BEEF-vdW predicts that Ta3V3FeIr [R3] has an electronic DOS in a window of about ±0.4 eV centered on the Fermi energy of 0.828 states/eV per atom and a ΔE_mix vs. Pm3̄ V₆FeIr and Pm3̄ Ta₆FeIr of 26.65 meV per atom.

r²SCAN+SOC predicts that the (010) surface of monoclinic In₃SbS₆ [P2₁/m] (5.8 Å thick layer) (remark: doubtful: it includes the strain energy of another functional's geometry) has a surface energy per unit area of 0.61 J/m2.

hybrid DFT (HSE06) predicts that the (0001) surface of trigonal CsNa₂Bi [P3̄m1] (11.4 Å thick layer) has a calculated minimum direct energy gap of 0.326 eV.

vdW-DF3-opt2 predicts that Cu substituting for Au (next to 7 Au and 3 In) in Au7In3 [P-3c1] (1 in 42) (remark: doubtful: it includes the strain energy of another functional's geometry) has a substitutional energy of 0.14 eV.

hybrid DFT (HSE06) gives the (100) surface of HfSnGe2O8 [Imm2] (9.8 Å film) an ionisation energy of 8.17 eV.

PET-OMat-S (machine-learned potential) gives substitutional Ni on the Al site (next to 9 Al and 3 Mo) in rhombohedral MoAl₅ [R3̄c] (site fraction 1/40) a substitutional energy of -0.02 eV.

vdW-DF3-opt2 gives trigonal Au₃InBi [P3m1] an electronic DOS in a window of about ±0.4 eV centered on the Fermi energy of 0.363 states/eV per atom.

DFT (LDA) gives TiCu2Al [Fm-3m] an electronic DOS in a window of about ±0.4 eV centered on the Fermi energy of 0.478 states/eV per atom.

DFT (r2SCAN) predicts that substitutional P on the Si site (site 4 of 5) in monoclinic Sn₇Si₅ [Pm] (site fraction 1/10) has a lattice constant a of 7.516 angstrom, a b of 4.316 angstrom, a c lattice constant of 10.52 angstrom, an average distance from the dopant site to its 4 nearest neighbors of 2.591 angstrom and a volume change per atom of 0.370 %.

DFT-PBEsol gives rhombohedral LaAgAl₄Ge₂ [R3̄m] (remark: without LO-TO splitting) a highest optical phonon frequency at Γ of 283 cm⁻¹.

DFT (LDA) gives substitutional P on the Si site (site 3 of 5) in orthorhombic SiGe [Pmm2] (site fraction 1/16) (remark: doubtful: it includes the strain energy of another functional's geometry) a substitutional energy of 0.40 eV.

rVV10 gives a sheet of TaSn3S6Se2 [Pm] (1 layer) an electronic DOS in a window of about ±0.2 eV centered on the Fermi energy of 0.156 states/eV per atom.

OFR2 predicts that Cd6S2SeTe3 [Cm] has a ΔHf of -0.57 eV atom⁻¹.

N12 gives substitutional Ge on the Ga site (site 1 of 3) in monoclinic Ca₃Ga₅ [P2₁/m] (site fraction 1/20) (remark: doubtful: it includes the strain energy of another functional's geometry) a substitutional energy of -0.21 eV.

DFT-PBEsol gives rhombohedral Ba₂NiGe [R3m] a K0 of 16 GPa.

DFT-PBEsol predicts that trigonal Rh₂Co₃Ni [P3m1] has a K0 of 247 GPa.